Nb2GeS (010) (Imm2, No. 44), 5.2 Å thick | DFT (PBEsol) | γ_surf: 2.2 J/m^2
LuAuGe (11-20) (P63mc, No. 186), 4.4 Å thick | PET-OMat-S (machine-learned potential) | γ_surf: 1.1 J/m^2